Compound; Space group; System; Functional; Remark; Result
bare Ru(0001) slab; -; "C atom (in C4H10AlO; bonded to 3 H and C; one of 2 alike) of reacted AlMe2(OiPr) (split into C4H10AlO (on Ru) and CH3 (on Ru)), coverage 0.99 per nm²"; r2SCAN+rVV10; other products may be lower; "d(C–H) 1.09 Å; r(C-C) 1.51 Å; z − z(top heavy atom of the adsorbate-free surface) 4.1 Å"
amorphous InGaZnO4 with 6.9 OH per 100 Å² of surface; -; "reaction [C4H9S]* + Ru(tmm)(CO)3 → [C4H9S]Ru(tmm)(CO)2* + CO (Ru(tmm)(CO)3 = tricarbonyl(trimethylenemethane)ruthenium) at a full inhibitor layer of butanethiol (bound by BuSH + OH* → C4H9S* + H2O; 5.2 per nm²), 1.16 nm² cell, gas at 10 Pa"; transition-state theory on rev-vdW-DF2//r2SCAN+rVV10; "not checked against measurements; a higher saddle may lie on the way; from a constrained structure, not a true saddle; one patch of a glass that a learned potential made; the slab has a lower form; with estimated vibrations"; "activation energy of the reaction from the adsorbed state, from the local Arrhenius slope at 250 °C 2.98 eV; log10 of the rate constant from the adsorbed state in s⁻¹ at 250 °C -15.8; log10 γ (γ = reaction probability per collision) at 250 °C -30.3"
unsupported 5-cation-layer HfO2 (111) slab cleaved from the centrosymmetric orthorhombic Pbcn phase; -; indexed on a 4.9 × 5.7 × 5.2 Å cell, with 2 H2O taken up on each face per 48 Å² cell; r2SCAN+rVV10; not checked against measurements; "interlayer spacing between cation layers 1 and 2 (numbered from the surface, averaged over both faces) 3.040 Å; interlayer spacing between cation layers 2 and 3 (numbered from the surface, averaged over both faces) 3.029 Å"
amorphous SiO2 with 4.1 OH per nm²; -; "(1-ethyl-1,4-cyclohexadiene)(ethylbenzene)ruthenium adsorbed on a full inhibitor layer of trimethoxy(propyl)silane (bound by Si(nPr)(OMe)3 + H* → SiC5H13O2* + CH4O; 2.8 per nm²), 1.45 nm² cell"; transition-state theory on HSE06-D3(BJ)//r2SCAN+rVV10; "not checked against measurements; crowded by its periodic images; one patch of a glass that a learned potential made; the slab has a lower form; with estimated vibrations"; log10 k_des (k_des in s⁻¹) for desorption of the intact molecule at 150 °C 12.4
loss of one Cl atom from adsorbed SiCl2 to the Mo(111) surface, leaving SiCl* and Cl*; -; -; harmonic transition-state theory on optB88-vdW//rev-vdW-DF2; "the same calculation in rev-vdW-DF2 missed its lab check on barriers; further bonds break past the saddle"; "log10 of the forward rate constant in s⁻¹ at 200 °C 12.2; log10 of the forward rate constant in s⁻¹ at 300 °C 12.3; log10 of the forward rate constant in s⁻¹ at 400 °C 12.4; log10 of the backward rate constant in site⁻¹ s⁻¹ at 300 °C and unit coverages 1.6; common logarithm of the reaction probability per molecule striking the surface from the gas at 300 °C 0.0"
TiO2 (structure type: anatase); -; (112) film at -2% biaxial strain, space group C2/c; r2SCAN+rVV10; not checked against measurements; "O contribution to the valence band maximum 0.97; CBM Ti fraction 0.98"
hexagonal ReB2; P63/mmc; r2SCAN structure; r2SCAN + Boltzmann transport with a constant mean free path; "this method missed its lab check; the mean Hall coefficient's sign depends on the scattering that is assumed; so anisotropic that a polycrystal's value can lie far from the mean"; "weak-field ordinary Hall coefficient at 295 K with the magnetic field along the a axis 1.74 ×10⁻¹⁰ m³/C; weak-field ordinary Hall constant at 295 K for a c-axis field (positive if hole-like) -2.00 ×10⁻¹⁰ m³/C; ordinary Hall effect (OHE) coefficient averaged over orientations at 295 K (weak field, negative for electrons) 0.492 ×10⁻¹⁰ m³/C"
the gas-phase dissociation Mo(CO)6⁻ → Mo(CO)5⁻ + CO; -; -; ωB97M-V//ωB97X-D3(BJ); not checked against measurements; fragmentation energy at 0 K 0.09 eV
pseudomorphic Nb on Pd(110); -; -; RPBE; "the same calculation in r2SCAN+rVV10 missed its lab check on wetting; the slab's magnetism may be an artefact"; "ΔEf (ML 2) per atom vs. unstrained bulk metal 0.12 eV; ΔEf (ML 3) per atom vs. unstrained bulk metal 0.09 eV"
the gas-phase reaction ScCp2(SiH3) → ScCp2 + SiH3; -; -; a collision-limit estimate on ωB97M(2)//PBE0-D3(BJ); not checked against measurements; "upper limit of log10 k∞ (k∞ in s⁻¹) at 200 °C -9.9; upper limit of log10 k∞ (k∞ in s⁻¹) at 300 °C -5.1; upper limit of log10 k∞ (k∞ in s⁻¹) at 400 °C -1.7"
gaseous MoFCl3; -; name: trichlorofluoromolybdenum; ωB97M-V//ωB97X-D3(BJ); -; "molybdenum 4d content of the orbital containing the added electron in the relaxed negative ion 66 %; chlorine 3p content of the orbital containing the added electron in the relaxed negative ion 26 %; √⟨r²⟩ of the excess-electron orbital at the anion's equilibrium structure 1.7 Å"
CH2 adsorbed on F-precovered Ir(111) with 13.6 F atoms per nm²; -; 1.03 nm² cell; rev-vdW-DF2; this method missed its lab check on clean surfaces; formation energy referenced to gas-phase CH4 and H2 0.59 eV
gaseous GeH3(CF3); -; name: (trifluoromethyl)germane; binary-encounter-Bethe (BEB) theory on Hartree-Fock orbitals with an ωB97M-V threshold; not checked against measurements; "electron-impact total ionization cross section (TICS) at 12 eV 0.0101 Å²; electron-impact total ionization cross section (TICS) at 15 eV 0.441 Å²; electron-impact total ionization cross section (TICS) at 20 eV 1.69 Å²; electron-impact total ionization cross section (TICS) at 30 eV 4.34 Å²; electron-impact total ionization cross section (TICS) at 50 eV 6.94 Å²; electron-impact total ionization cross section (TICS) at 70 eV 7.84 Å²"
vacancy-compensated Sr-doped Hf0.5Zr0.5O2 (monoclinic, P21/c) with 3.12% Sr on cation sites and 1.56% vacancies on O sites; -; clamped to the polar phase's (111) plane at +1% biaxial strain, in its own lowest orientation, one quasi-random Zr16Hf15SrO63 cell; LDA; not checked against measurements; "average clamped static dielectric constant 19.6; strain-clamped static relative permittivity normal to the film, long axis at about 55° and twofold axis at about 55° to the normal, which lies in the obtuse angle 20.9; ⟨ε∞⟩ 5.28; ε_min^S (static, smallest principal value) 17.4; median principal value of the static relative permittivity tensor, constant strain 20.0; largest principal static εr at constant strain 21.4"
Cl-covered Si(111); -; reaction SiH2(g) + Cl* → SiH2Cl* (insertion in a surface bond) at a surface Si atom, 1.15 nm² cell; HSE06-D3(BJ)//r2SCAN+rVV10; "not checked against measurements; other bonds change too; the saddle covers only part of the step; the saddle may be that of another motion"; barrier height with respect to an intermediate 2.22 eV
amorphous In-Ga-Zn oxide (In:Ga:Zn = 10:1:1); -; "In atom (bonded to 5 O; 3.32 Å from the defect) at interstitial H (charge -1; as H on metal; nearest metals In at 1.8 Å, In at 1.8 Å, In at 3.2 Å, In at 3.3 Å and In at 3.5 Å)"; r2SCAN; "not checked against measurements; a learned potential made the glass; usually not the lowest form at this charge; includes a lasting rearrangement of the glass; without the cell's charged background, about 0.2 eV higher per unit of positive charge; with the core hole its sign may differ"; "In 1s binding energy shift without final-state effects, relative to the In average in the defect-free film -0.01 eV; initial-state chemical shift of the In 1s XPS binding energy from the same atom's defect-free value -0.15 eV"
polar orthorhombic ZrO2 (space group Pca2_1) with 12.5% of the cations replaced by Ga and 6.25% of the anions replaced by F; -; stress-free, one quasi-random Zr28Ga4O60F4 cell; r2SCAN; not checked against measurements; ⟨ε∞⟩ 4.77
isolated system of two neutral chromium atoms; -; lowest electronic state found, the interaction energy over the bare nuclei's repulsion; scalar-relativistic r2SCAN; not checked against measurements; Coulomb screening function at an internuclear distance of 1.8 Å -8.72e-05
B1 TaC (001)–FCC Rh (111) contact; -; listed from the bottom up, matched at 3:5 surface cells, strained by up to 2.2%, each crystal's close-packed rows turned from the last one's by 14°; r2SCAN + Landauer transport; "this method missed its lab check on sharp joins of pure metals; an idealized interface; it has moments that may be an artifact"; "areal resistance 1.33 fΩ m²; mode-averaged reflection probability of electrons injected from the bottom TaC electrode 49.0 %; mean electron reflection probability for incidence from the upper Rh 78.7 %; Landauer conductance per unit area 0.4798 ×10¹⁵ S/m²"
gas-phase reaction Ru(chd)(CO)2 + SiH3OH → RuH(OSiH3)(chd)(CO)2; -; "second reactant: a molecular model of a lone silanol, in its smallest model; surface modeled: silica; chd: 1,3-cyclohexadiene"; PBE0-D3(BJ)//ωB97X-D3(BJ); "not checked against measurements; the path may end in a higher isomer of the product"; enthalpy of reaction at 298 K -3.4 kJ/mol
bare bixbyite In2O3(111); -; "surface In atom (bonded to 4 O, and to Cl of the adsorbate; 0.9 Å below the adsorbate-free surface's top heavy atom; one of 2 alike) beside the adsorbed product of the step MoO2Cl2 → MoO2Cl* + Cl*, coverage 0.56 per nm²"; PBEsol ΔSCF on r2SCAN+rVV10 geometries; "its lab check passed, but had no case like this; the product may have lower forms"; In 3d5/2 CLS relative to the substrate component 0.50 eV
a free-standing (100) film of 6 cation layers cut from non-polar orthorhombic (Pbcn) Hf0.5Zr0.5O2; -; indexed on a 4.9 × 5.7 × 5.2 Å cell, Hf and Zr in alternate planes, with 1 H2O taken up on each face per 30 Å² cell; r2SCAN on r2SCAN+rVV10 geometries; "not checked against measurements; sensitive to the arrangement of H"; magnitude of the vacuum potential step across the slab 0.02 eV
Si dangling bond (backed by two Si and one O) near the interface of SiO2 on Si(001) under 1.5% biaxial compression; -; 0.8 Å into the Si from interface 2; HSE06; "one site in one model; this method failed its lab check"; "energy of the +1/0 charge transition level above the valence-band maximum of silicon 0.47 eV; (+1/0) charge transition level below the CBM of Si 0.48 eV; ε(+1/0) − E_VBM, a-SiO2 4.64 eV; (+1/0) charge transition level below the CBM of amorphous SiO2 2.83 eV"
fluorinated α-Al2O3(0001), with 15.3 bridging F per nm²; -; "band of the antisymmetric Al-F stretch of F bonded to two Al (mixed with the motion of the slab's own bonds; skeletal bend at Al bonded to three F and three O; the lower in wavenumber of 2 such; 8 modes per cell), 1.4 nm² cell"; r2SCAN+rVV10; "not checked against measurements; less sure, as it couples to atoms that were held"; integrated IR absorption intensity per cell, polarised along the surface normal 0.0 km/mol